1. amorphous In-Ga-Zn oxide (In:Ga:Zn = 1:3:2), Zn atom (bonded to 4 O; 3.86 Å from the defect) at an O vacancy holding one H (charge +1; as H on metal; the missing O was bonded to 2 Ga and 2 Zn; nearest metals Zn at 1.7 Å, Ga at 1.9 Å, Ga at 2.3 Å, Zn at 2.4 Å and Ga at 3.4 Å): r²SCAN (remark: such values missed their lab check; a learned potential made the glass) quadrupole coupling C_Q of ⁶⁷Zn 36.6 MHz, field-gradient asymmetry η 0.63
2. amorphous ternary oxide containing gallium and zinc in a mole ratio of 1 to 5, Zn atom (bonded to 4 O at 1.95 to 2.00 Å), non-defective cell, melt-quench realization 3: r²SCAN (remark: such values missed their lab check; a learned potential made the glass) quadrupole coupling C_Q of ⁶⁷Zn -18.7 MHz, field-gradient asymmetry η 0.42
3. amorphous oxide with a metal composition of In:Ga:Zn = 2:1:2, Zn atom (bonded to 4 O; 3.02 Å from the defect) at interstitial H (charge -1; as H on metal; nearest metals Ga at 1.7 Å, In at 1.8 Å, Zn at 3.0 Å, In at 3.0 Å and Zn at 3.1 Å): r²SCAN (remark: such values missed their lab check; a learned potential made the glass; usually not the lowest form at this charge; includes a lasting rearrangement of the glass) quadrupole coupling C_Q of ⁶⁷Zn 15.2 MHz, field-gradient asymmetry η 0.71
4. amorphous In-Ga-Zn oxide (In:Ga:Zn = 1:1:4), Zn atom (bonded to 3 O and 1 H; to 4 O without the defect; 1.81 Å from the defect) at an O vacancy holding one H (charge +1; as H on metal; the missing O was bonded to 1 Ga and 2 Zn; nearest metals Ga at 1.8 Å, Zn at 2.1 Å, Zn at 2.8 Å, Zn at 3.2 Å and Zn at 3.3 Å): HSE06 on r²SCAN geometries (remark: such values missed their lab check; a learned potential made the glass) quadrupole coupling C_Q of ⁶⁷Zn 18.8 MHz